When the (10-11) surface of As3P (space group R-3m) (5.4 Å film) is calculated with GGA-PBEsol, the ⟨dNN⟩ is 2.369 Å, the slab thickness d between the centres of the outermost atoms is 2.441 Å and the shortest nearest-neighbor distance is 2.341 Å.

When WAs(10-10) (space group #186) (thickness t = 5.2 Å) is calculated with GGA-PBE, the ⟨dNN⟩ is 2.534 Å, the slab thickness d between the centres of the outermost atoms is 3.961 Å and the shortest nearest-neighbor distance is 2.482 Å.

When a (110) thin film of MnCo2Si (around 8 angstroms thick, outermost cobalt swapped out for nickel) is calculated with GGA-PBEsol, the ⟨dNN⟩ is 2.370 Å, the z_max − z_min of the atomic positions is 6.226 Å and the substituent–host nearest-neighbor distance in the film is 2.336 Å.

We ran GGA-PBE on hexagonal Y2O3(0001) (space group #164) (thickness t = 11.8 Å) and found that its ⟨dNN⟩ is 2.284 Å, its slab thickness d between the centres of the outermost atoms is 10.15 Å and its shortest nearest-neighbor distance is 2.206 Å.